DFT results

Q: What does r2SCAN give for Ti5Si (Cmmm)?
A: The formation enthalpy is -0.28 eV atom⁻¹.

Q: What does r2SCAN give for Mg3CdN2O (P4/mmm)?
A: The formation enthalpy is -1.11 eV atom⁻¹.

Task: estimate the PBEsol result for Rb2LiRhF6 (Fm-3m).
Answer: formation enthalpy -2.42 eV atom⁻¹

Q: What does r2SCAN+D3(BJ) give for SbTeSe4 (C2/c)?
A: The formation enthalpy is -0.09 eV atom⁻¹.